Simulation summary

When a Zn atom (bonded to 4 O; 3.23 Å from the defect) at an O vacancy holding two H (charge +2; as one H on metal and a hydroxyl; the missing O was bonded to 2 In, 1 Ga and 1 Zn; nearest metals Ga at 2.0 Å, In at 2.2 Å, Zn at 2.5 Å, In at 2.5 Å and Zn at 3.2 Å) in InGaZnO4 in the amorphous phase is calculated with r2SCAN (remark: not checked against measurements; a learned potential made the glass; without the cell's charged background, about 0.2 eV higher per unit of positive charge; with the core hole its sign may differ), the initial-state Zn 1s core-level shift (CLS) from the mean Zn binding energy in the defect-free film is 0.11 eV and the initial-state contribution to the Zn 1s binding energy shift, referenced to the same atom with no defect present is 0.05 eV.
When the aqueous oxidation of the Si-Si bond of SiHF2-SiH3 (a cluster model of silicon) by HO2⁻ (3 further explicit waters, etchant at 1 mol/L, a second alternative to the lowest path found, multistep oxidation) is calculated with DLPNO-CCSD(T)/CBS//B3LYP-D4 plus ωB97M-V/SMD solvation (remark: this method missed its lab check; rough, as a constrained structure stands in for a saddle), the ΔG‡(25 °C, largest rise from reactants or any earlier minimum) is 83.8 kJ/mol.
We ran RPBE ΔSCF on r2SCAN+rVV10 geometries on a surface Rh atom (bonded to 9 Rh, and to S of the adsorbate; 0.1 Å above the adsorbate-free surface's top heavy atom) beside reacted H2S (split into S (on Rh) and 2 × H (on Rh)) on adsorbate-free Rh (111) facet (coverage 1.01 per nm²) (remark: other products may be lower) and found that its Rh 3d5/2 XPS peak position on a Fermi-referenced binding-energy scale calibrated with one measured line is 307.13 eV and its Rh 3d5/2 core-level shift with respect to the substrate line is -0.09 eV.
When tetragonal calcium copper phosphide (CaCu4P2) (P42/mnm, tetragonal) (r2SCAN structure) is calculated with LAK + Boltzmann transport with a constant mean free path (remark: not checked against measurements), the transverse ordinary magnetoresistance Δρ/ρ0 (three-axis mean, B × mean free path = 100 T·nm) is 1.4 %, the transverse ordinary magnetoresistance Δρ/ρ0 (three-axis mean, B × mean free path = 1000 T·nm) is 42 %, the ordinary (orbital) longitudinal magnetoresistance averaged over three axes at a field–mean-free-path product of 100 T nm is 0.90 % and the ordinary (orbital) longitudinal magnetoresistance averaged over three axes at a field–mean-free-path product of 1000 T nm is 21 %.
When a Ga atom (neighbours O at 1.86, 1.92 and 1.94 Å; H at 1.54 Å; nearest metal Ga at 3.16 Å; 1.54 Å from the defect) at an O vacancy holding one H (charge +1; as H on metal; the missing O was bonded to 3 Ga; nearest metals Ga at 1.7 Å, Ga at 2.5 Å, Ga at 2.6 Å, Ga at 3.6 Å and Ga at 3.6 Å) in Ga2O3 in the amorphous phase is calculated with r2SCAN ΔSCF (remark: not checked against measurements; a learned potential made the glass; includes a lasting rearrangement of the glass; without the cell's charged background, about 0.2 eV higher per unit of positive charge), the EB(Ga 2p) − ⟨EB(Ga 2p, defect-free film)⟩ is 0.13 eV.
We ran r2SCAN+rVV10//rev-vdW-DF2 on the reaction of adsorbed TaCl2 with adsorbed H to form adsorbed TaCl and adsorbed HCl on the Si-terminated (10-12) facet of TaSi2 (remark: this method puts whole depositions too far uphill) and found that its energy change of the surface reaction, each species adsorbed on its own is 1.46 eV.
When Al(C2H5)F2 on the mixed aluminum/rhodium-terminated RhAl (110) surface is calculated with rev-vdW-DF2 (remark: this method missed its lab check), the energy of adsorption (negative = exothermic) is -1.93 eV and the formation energy referenced to solid Al and gas-phase CH4, HF and H2 is -3.18 eV.
When the reaction O-H* + benzaldehyde → O-(benzaldehyde·H)* on a-HfO2 (6.7 OH/nm²) (1.19 nm² cell) is calculated with HSE06-D3(BJ)//r2SCAN+rVV10 (remark: not checked against measurements; one patch of a glass that a learned potential made), the reaction energy with the products still adsorbed, referenced to the separated reactants is -0.84 eV.
We ran r2SCAN on polar orthorhombic (Pca21) ZrO2 with Sn on 6.25% of the cation sites (stress-free, one quasi-random Zr30Sn2O64 cell, single domain, axis 1 the long one and 3 along the polarization as counted from fluorite) (remark: not checked against measurements) and found that its elastic constant C44 is 84 GPa, its elastic constant C55 is 73 GPa and its elastic constant C66 is 116 GPa.
We ran PBE0-D3(BJ)/SMD//B3LYP-D4 on the SiF2(GeH3)2 + H2O reaction yielding SiF2(OH)(GeH3) + GeH4 in water (undissociated molecules at 1 mol/L in pure water, no explicit solvent) (remark: checked against only a few measurements) and found that its G(products) − G(reactants) at 25 °C is -97.4 kJ/mol.
We ran transition-state theory with Eckart tunneling on CCSD(T)//ωB97X-D3(BJ) on the gas-phase oxidative addition Ru(CO)3 + CH3CH2I → Ru(C2H5)I(CO)3 (remark: the same calculation in ωB97M-V missed its lab check on rates; a lower saddle may exist; part of the path wasn't followed, so the barrier may be higher; overstated, as the saddle lies below the reactants; may be far slower at low pressure; backside and radical paths weren't searched; its basis overbinds saddles with such heavy atoms, so the barrier is probably too low) and found that its log₁₀ of the second-order rate constant (cm³ molecule⁻¹ s⁻¹) in the infinite-pressure limit at 100 °C is -9.6, its log₁₀ of the second-order rate constant (cm³ molecule⁻¹ s⁻¹) in the infinite-pressure limit at 200 °C is -9.6, its log₁₀ of the second-order rate constant (cm³ molecule⁻¹ s⁻¹) in the infinite-pressure limit at 300 °C is -9.5 and its log₁₀ of the second-order rate constant (cm³ molecule⁻¹ s⁻¹) in the infinite-pressure limit at 400 °C is -9.6.
We ran scalar-relativistic ωB97M-V on an isolated pair of neutral Kr and W atoms (lowest electronic state found, spin-unrestricted) (remark: unlike r2SCAN's) and found that its twice the total spin projection (2S_z) at 2.2 Å is 4 and its twice the total spin projection (2S_z) at 2.4 Å is 4.
When the etch step (*O)2Si(OH)2 + HCl(g) → (*O)SiCl(OH)2 + *OH (HCl breaking the Si-O back bond) on silanol-terminated alpha-quartz SiO2 (0001) surface, 9.7 OH nm⁻², all geminal (1.44 nm² cell) is calculated with transition-state theory on ωB97M-V//r2SCAN+rVV10 with a CCSD(T) cluster correction (remark: r2SCAN+rVV10 missed its lab check on barriers), the base-10 logarithm of the forward rate per unoccupied site in s⁻¹, from the gas at 1 Torr, 25 °C is -26.9, the base-10 logarithm of the forward rate per unoccupied site in s⁻¹, from the gas at 1 Torr, 250 °C is -14.4, the base-10 logarithm of the forward rate per unoccupied site in s⁻¹, from the gas at 1 Torr, 600 °C is -7.7, the log10 k_ads→TS (s⁻¹) at 25 °C, adsorbed state as reactant is -21.1 and the log10 k_ads→TS (s⁻¹) at 250 °C, adsorbed state as reactant is -7.2.
We ran LDA on wz-GaN:Mg,Ge with 12.5% Mg and 12.5% Ge as percentages of all cation sites (stress-free, one quasi-random Ga36Mg6Ge6N48 cell, single domain) (remark: not checked against measurements) and found that its elastic constant C11 is 337 GPa, its elastic constant C12 is 130 GPa, its elastic constant C13 is 98 GPa, its elastic constant C33 is 362 GPa and its elastic constant C44 is 89 GPa.
When the gas-phase reaction RhCp(C2H4)2 + H2 → RhH(C2H4)2 + CpH is calculated with PBE0-D3(BJ) (remark: not checked against measurements; the saddle lies below the separated products; oxidative addition wasn't searched), the ΔH^‡ at 298 K for one step, referenced to isolated reactants is 152.3 kJ/mol and the single-step activation entropy from isolated reactants at T = 298 K, p = 1 bar is -120 J/(mol K).
When the reaction O-H* + TaCl5 → O-TaCl4* + HCl (first ligand exchange) on a-Ta2O5 with 4.7 OH/nm² (1.27 nm² cell) is calculated with HSE06-D3(BJ)//r2SCAN+rVV10 (remark: r2SCAN+rVV10 missed its lab check on barriers; one patch of a glass that a learned potential made; other bonds change too), the activation energy with respect to the adsorbed reactant is 0.54 eV, the apparent barrier referenced to separated reactants is -2.23 eV, the reverse barrier from an intermediate is 0.11 eV and the max(Ej − Ei) over all states i and later states j of the reaction path, including the desorbed state is 1.02 eV.
We ran r2SCAN on the Ti_Mo-O_i pair in cubic molybdenum (Mo) (Im-3m, cubic) (108-site supercell, 3.53 Å apart, sharing 2 host neighbours, O beside 6 Mo) and found that its change in relaxation volume upon pair formation is 0.0 Å^3, its maximum host-atom displacement is 0.37 Å, its partial charge on titanium from Bader analysis is 1.20 e, its nearest Ti–Mo separation is 2.73 Å, its displacement of Ti from the ideal lattice site is 0.02 Å and its partial charge on oxygen from Bader analysis is -1.28 e.
We ran transition-state theory on rev-vdW-DF2//r2SCAN+rVV10 on the reaction SiH2Cl2(g) → SiH2Cl* + Cl* (dissociative adsorption) at neighbouring atoms of two dimers in one row (bare Ge and bare Ge) on Si(001)-(2×1) with all other surface sites capped by H (2.36 nm² cell) (remark: r2SCAN+rVV10 missed its lab check on barriers; a barrierless path may exist) and found that its log10 of the rate in s⁻¹ per unoccupied site for gas-phase reactant at 1 Torr crossing the barrier at 400 °C is 3.1, its log10 of the rate in s⁻¹ per unoccupied site for gas-phase reactant at 1 Torr crossing the barrier at 600 °C is 2.8, its log10 of the rate in s⁻¹ per unoccupied site for gas-phase reactant at 1 Torr crossing the barrier at 800 °C is 2.6, its log10 of the rate in s⁻¹ per unoccupied site for gas-phase reactant at 1 Torr crossing the barrier at 1000 °C is 2.5, its log10 k_ads→TS (k in s⁻¹) at 400 °C is 9.9 and its log10 k_ads→TS (k in s⁻¹) at 600 °C is 10.4.
When gaseous SbHMe (name: hydrido(methyl)antimony) is calculated with CCSD(T)//ωB97X-D3(BJ) (remark: not checked against measurements), the vertical ionisation energy (VIE) is 8.01 eV, the adiabatic IE is 7.99 eV, the EA_vert is 1.02 eV, the adiabatic electron affinity is 1.10 eV and the first VDE of the corresponding monoanion is 1.08 eV.
When the SiF2(O2CH) + F channel of gas-phase SiF3(O2CH) dissociation is calculated with B2GP-PLYP-D3(BJ)//ωB97X-D3(BJ) (remark: not checked against measurements), the D_0 is 6.81 eV.
We ran ωB97M-V//ωB97X-D3(BJ) on the gas-phase dissociation InMe(NHtBu)⁺ → In(NHtBu) + CH3⁺ (remark: not checked against measurements) and found that its fragmentation energy at 0 K is 4.73 eV.
When an ordered monolayer of the silanetriol C11H26O4Si (O-H* + R-Si(OH)3 → O-Si(OH)2R* + H2O, R = 11-hydroxyundecyl) on β-Si3N4(0001) with 6.0 OH and 6.0 NH per nm² (2 molecules per nm², 1 per cell) is calculated with rev-vdW-DF2 (remark: the silanes aren't cross-linked), the number of gauche defects in the chains is 0 per cell, the mean molecule–substrate bond count is 1 per molecule and the bond length between the molecule's anchoring Si atom and the substrate O is 1.69 Å.
When the short-circuited Ru(0001)/Pca2_1-Hf0.5Zr0.5O2(111)/Ru(0001) heterostructure (6 cation planes thick, ordered alloy, hcp Ru strained to fit the film, abrupt single-domain model, polarization counted from cubic fluorite, with 1/2 O removed and 1/2 N added for each outermost cation at its top interface, polarized away from the top interface) is calculated with r2SCAN+rVV10 (remark: not checked against measurements), the film-center-to-bulk ratio of out-of-plane polarization is 112 %.
When Ca-doped polar orthorhombic Hf0.5Zr0.5O2 (Pca2₁) with Ca on 3.12% of cation sites and charge-compensating vacancies on 1.56% of O sites ((001) film at -2% biaxial strain, one quasi-random Zr16Hf15CaO63 cell, uniform polarization reversal with oxygen crossing the cation planes, through Pbcm) is calculated with r2SCAN (remark: the same calculation in r2SCAN+rVV10 missed its lab check; real films switch at far lower fields), the intrinsic coercive field from the maximum slope of the switching path, forward is 19.8 MV/cm and the intrinsic Ec from the steepest slope of the path (backward) is 20.1 MV/cm.